Simulation summary

Fe2RhCo2NiGa2 [P-4m2, No. 115] | DFT-PBEsol | lowest zone-centre optic mode frequency (negative when imaginary): 91.67 cm-1
Cs2NaCrI6 [P-3m1, No. 164] | PET-OMat-S (machine-learned potential) | C11: -1.43 GPa | C12: -9.48 GPa | C13: -34.26 GPa | C33: -68.58 GPa | C44: -0.34 GPa